{"compound": "SiC", "space_group": "P6_3mc", "system": "boron on the silicon sublattice at the Si core of a basal 90° Shockley partial, 4H polytype, Burgers vector 1/3⟨1-100⟩, line along ⟨11-20⟩, glide plane (0001), core structure: glide set, with the double-period reconstruction, one defect per 12.3 Å of line", "method": "dielectric-dependent r²SCAN hybrid on r²SCAN geometries", "remark": "the same calculation in r2SCAN missed its lab check in Si", "defect–dislocation interaction energy at EF = Eg/2 above the VBM, attraction counted as positive, charge +1 at the core and -1 in bulk [eV]": 0.93}
{"compound": "Mo", "space_group": "Im-3m", "system": "Zr on Mo's site at the 1/2⟨111⟩ screw dislocation, Burgers vector 1/2⟨111⟩, line along ⟨111⟩, one defect per 8.1 Å of line", "method": "PBEsol", "remark": "the same calculation in r2SCAN missed its lab check in other metals", "binding energy to the dislocation (positive = attractive) [eV]": 0.12}
{"compound": "Si", "space_group": "Fd-3m", "system": "Pb_Si at the extrinsic Frank partial, Burgers vector 1/3⟨111⟩, line along ⟨110⟩, fault plane (111), core structure: 5/7 ring, with every atom fourfold, one defect per 15.4 Å of line", "method": "r2SCAN", "remark": "this method missed its lab check", "Eb to the dislocation (Eb > 0 attractive), EF − E_VBM = 0.16 eV [eV]": 0.87, "Eb to the dislocation (Eb > 0 attractive), EF − E_VBM = 0.42 eV [eV]": 0.87}
{"compound": "Fe", "space_group": "Im-3m", "system": "nitrogen interstitial at a screw dislocation with Burgers vector b = 1/2⟨111⟩, Burgers vector 1/2⟨111⟩, line along ⟨111⟩, one defect per 7.4 Å of line", "method": "RPBE", "remark": "the same calculation in r2SCAN missed its lab check; functionals differ widely in iron; may be wrong, to judge by measurements", "binding energy to the dislocation (positive = attractive) [eV]": 0.43}
{"compound": "GaAs", "space_group": "F-43m", "system": "iron on the gallium sublattice at the Ga-core 30° Shockley partial dislocation, Burgers vector 1/6⟨112⟩, line along ⟨110⟩, glide plane (111), core structure: glide set, with its core atoms paired along the line, one defect per 16.0 Å of line", "method": "HSE06 on r²SCAN geometries", "remark": "the same calculation in r2SCAN missed its lab check in Si; includes the potential of a charged line, which depends on the cell", "Eb to the dislocation (Eb > 0 attractive), EF − E_VBM = 0.42 eV [eV]": 0.70, "Eb to the dislocation (Eb > 0 attractive), EF − E_VBM = 1.27 eV [eV]": 0.15}
{"compound": "Ta", "space_group": "Im-3m", "system": "substitutional Mg on the Ta site at the 1/2⟨111⟩ screw dislocation, Burgers vector 1/2⟨111⟩, line along ⟨111⟩, one defect per 8.5 Å of line", "method": "PBEsol", "remark": "the same calculation in r2SCAN missed its lab check", "binding energy to the dislocation (positive = attractive) [eV]": 0.12}
{"compound": "GaP", "space_group": "F-43m", "system": "substitutional As on the P site at the Ga core of the Lomer edge dislocation, Burgers vector 1/2⟨110⟩, line along ⟨110⟩, glide plane (001), core structure: 5/7 ring, one defect per 15.4 Å of line", "method": "dielectric-dependent r²SCAN hybrid on r²SCAN geometries", "remark": "the same calculation in r2SCAN missed its lab check in Si; the crystal between the cell's cores is strongly sheared", "binding energy to the dislocation in charge state 0 (positive = attractive) [eV]": 0.40}
{"compound": "Rh", "space_group": "Fm-3m", "system": "substitutional Nb on the Rh site at the 1/2⟨110⟩ edge dislocation, Burgers vector 1/2⟨110⟩, line along ⟨112⟩, glide plane (111), one defect per 9.3 Å of line", "method": "r²SCAN on PBEsol geometries", "remark": "this method missed its lab check in other metals", "binding energy to the dislocation (positive = attractive) [eV]": 0.47}
{"compound": "W", "space_group": "Im-3m", "system": "Ge solute substituting for W at the 71° mixed dislocation with Burgers vector 1/2⟨111⟩, Burgers vector 1/2⟨111⟩, line along ⟨111⟩, glide plane (110), one defect per 8.2 Å of line", "method": "r²SCAN on PBEsol geometries", "remark": "this method missed its lab check", "binding energy to the dislocation (positive = attractive) [eV]": 1.29}
{"compound": "Cu", "space_group": "Fm-3m", "system": "interstitial He at the 1/2⟨110⟩ edge dislocation, Burgers vector 1/2⟨110⟩, line along ⟨112⟩, glide plane (111), one defect per 8.7 Å of line", "method": "PBEsol", "remark": "the same calculation in r2SCAN missed its lab check", "binding energy to the dislocation (positive = attractive) [eV]": 0.91}
{"compound": "Ir", "space_group": "Fm-3m", "system": "substitutional Cr (Ir site) at the 1/2⟨110⟩ dislocation of 60° character, Burgers vector 1/2⟨110⟩, line along ⟨110⟩, glide plane (111), one defect per 8.1 Å of line", "method": "PBEsol", "remark": "the same calculation in r2SCAN missed its lab check in other metals", "binding energy to the dislocation (positive = attractive) [eV]": 0.29}
{"compound": "Nb", "space_group": "Im-3m", "system": "substitutional Ag on the Nb site at the 1/2⟨111⟩ screw dislocation, Burgers vector 1/2⟨111⟩, line along ⟨111⟩, one defect per 8.5 Å of line", "method": "RPBE on PBEsol geometries", "remark": "the same calculation in r2SCAN missed its lab check in other metals; only the best place tried, as it's hardly bound or is repelled", "binding energy to the dislocation (positive = attractive) [eV]": -0.07}
{"compound": "Ru", "space_group": "P63/mmc", "system": "Si on Ru's site at the prismatic ⟨a⟩ edge dislocation, Burgers vector 1/3⟨11-20⟩, line along [0001], glide plane (1-100), one defect per 8.5 Å of line", "method": "PBEsol", "remark": "the same calculation in r2SCAN missed its lab check in other metals", "binding energy to the dislocation (positive = attractive) [eV]": 1.53}
{"compound": "Ti", "space_group": "P6_3/mmc", "system": "Ga_Ti at the prismatic ⟨a⟩ edge dislocation, Burgers vector 1/3⟨11-20⟩, line along [0001], glide plane (1-100), one defect per 9.2 Å of line", "method": "PBEsol", "remark": "the same calculation in r2SCAN missed its lab check in other metals", "binding energy to the dislocation (positive = attractive) [eV]": 0.29}
{"compound": "Al", "space_group": "Fm-3m", "system": "Y on Al's site at the 1/2⟨110⟩ edge dislocation, Burgers vector 1/2⟨110⟩, line along ⟨112⟩, glide plane (111), one defect per 9.8 Å of line", "method": "RPBE on PBEsol geometries", "remark": "the same calculation in r2SCAN missed its lab check", "binding energy to the dislocation (positive = attractive) [eV]": 0.90}
{"compound": "GaN", "space_group": "P6_3mc", "system": "Ga vacancy at the threading screw (c-type) dislocation, Burgers vector [0001], line along [0001], lowest core structure found, one defect per 10.4 Å of line", "method": "HSE06 on r²SCAN geometries", "remark": "the same calculation in r2SCAN missed its lab check in Si", "Eb to the dislocation (Eb > 0 attractive), EF − E_VBM = 1.36 eV [eV]": 7.23, "Eb to the dislocation (Eb > 0 attractive), EF − E_VBM = 3.07 eV [eV]": 4.04}
{"compound": "AlN", "space_group": "P6_3mc", "system": "Si_Al at a c-type screw threading dislocation, Burgers vector [0001], line along [0001], lowest core structure found, one defect per 10.0 Å of line", "method": "HSE06 on r²SCAN geometries", "remark": "the same calculation in r2SCAN missed its lab check in Si", "Eb to the dislocation (Eb > 0 attractive), EF − E_VBM = 1.8 eV [eV]": 0.72, "Eb to the dislocation (Eb > 0 attractive), EF − E_VBM = 3.94 eV [eV]": 2.09}
{"compound": "C", "space_group": "Fd-3m", "system": "B_C at the 90° Shockley partial, Burgers vector 1/6⟨112⟩, line along ⟨110⟩, glide plane (111), core structure: glide set, with the double-period reconstruction, one defect per 10.1 Å of line", "method": "HSE06 on r²SCAN geometries", "remark": "the same calculation in r2SCAN missed its lab check in Si", "binding energy to the dislocation in charge state -1 (positive = attractive) [eV]": 0.92}
{"compound": "Co", "space_group": "P63/mmc", "system": "Zn on Co's site at the prismatic ⟨a⟩ edge dislocation, Burgers vector 1/3⟨11-20⟩, line along [0001], glide plane (1-100), one defect per 8.2 Å of line", "method": "r²SCAN on RPBE geometries", "remark": "this method missed its lab check in other metals; this method wrongly puts fcc cobalt below hcp", "binding energy to the dislocation (positive = attractive) [eV]": 0.65}
{"compound": "Ge", "space_group": "Fd-3m", "system": "Si_Ge at the 30° Shockley partial, Burgers vector 1/6⟨112⟩, line along ⟨110⟩, glide plane (111), core structure: glide set, with its core atoms paired along the line, one defect per 16.1 Å of line", "method": "dielectric-dependent r²SCAN hybrid on r²SCAN geometries", "remark": "the same calculation in r2SCAN missed its lab check in Si; an electronic state is unsure", "binding energy to the dislocation in charge state 0 (positive = attractive) [eV]": 0.06}
{"compound": "InP", "space_group": "F-43m", "system": "beryllium on the indium sublattice at the In-core 90° Shockley partial dislocation, Burgers vector 1/6⟨112⟩, line along ⟨110⟩, glide plane (111), core structure: glide set, with the double-period reconstruction, one defect per 16.7 Å of line", "method": "r2SCAN", "remark": "this method missed its lab check in Si; includes the potential of a charged line, which depends on the cell", "Eb to the dislocation (Eb > 0 attractive), EF − E_VBM = 0.54 eV [eV]": 0.88, "Eb to the dislocation (Eb > 0 attractive), EF − E_VBM = 1.03 eV [eV]": -0.07}